Simulation summary

* Sb2Se2S (R-3m): r2SCAN+D4 energy of exfoliation 16.3 meV/Å^2
* As1 In1 Se1 (Pnma): r2SCAN+rVV10 energy of exfoliation 21.6 meV/Å^2
* Nb1 Se5 (Cmcm): r2SCAN+D4 energy of exfoliation 14.4 meV/Å^2, exfoliation energy E<sub>exf</sub> (dispersion term omitted) 3.83 meV/Å^2
* Se4 Ta1 Ti1 (P2/m): r2SCAN+D4 energy of exfoliation 18.0 meV/Å^2
* Cl1 F1 O2 W1 (Cc): r2SCAN+D4 energy of exfoliation 9.9 meV/Å^2, depth of the highest occupied state below the vacuum level in an isolated layer 8.917 eV, areal magnetization of an isolated monolayer 0 μB per nm², computed monolayer E<sub>g</sub>,dir − E<sub>g</sub> 0.16 eV, computed band gap increase from bulk to freestanding monolayer 0.01 eV
* 2H-TaSe<sub>2</sub>: r2SCAN+D4 energy of exfoliation 17.7 meV/Å^2, exfoliation energy E<sub>exf</sub> (dispersion term omitted) 5.2 meV/Å^2
* TiS3 (P21/m): r2SCAN+D4 energy of exfoliation 18.3 meV/Å^2, exfoliation energy E<sub>exf</sub> (dispersion term omitted) 5.53 meV/Å^2
* β-SnS (Cmcm): r2SCAN+rVV10 energy of exfoliation 30.8 meV/Å^2, exfoliation energy E<sub>exf</sub> (dispersion term omitted) 13.4 meV/Å^2
* trigonal IrTe<sub>2</sub>: vdW-DF-cx energy of exfoliation 52.7 meV/Å^2
* SiAs (P-3m1): r2SCAN+D4 energy of exfoliation 15.1 meV/Å^2
* MnSn2Se4 (R-3m): r2SCAN+rVV10 energy of exfoliation 21.6 meV/Å^2, exfoliation energy E<sub>exf</sub> (dispersion term omitted) 6.02 meV/Å^2
* Ge2 Ni11 Te4 (P4mm): r2SCAN+rVV10 energy of exfoliation 29.78 meV/Å^2
* Ta2NiSe4 (P-3m1): r2SCAN+rVV10 energy of exfoliation 24.9 meV/Å^2, exfoliation energy E<sub>exf</sub> (dispersion term omitted) 4.55 meV/Å^2
* S1 Te1 V1 (C2/m): r2SCAN+rVV10 energy of exfoliation 21.8 meV/Å^2, exfoliation energy E<sub>exf</sub> (dispersion term omitted) 4.22 meV/Å^2
* Ge1 Nb1 Te6 (C2/m): r2SCAN+D4 energy of exfoliation 18.3 meV/Å^2, exfoliation energy E<sub>exf</sub> (dispersion term omitted) 5.99 meV/Å^2
* Nb4 Rh2 Te13 (C2/m): r2SCAN+D4 energy of exfoliation 17.9 meV/Å^2, exfoliation energy E<sub>exf</sub> (dispersion term omitted) 5.24 meV/Å^2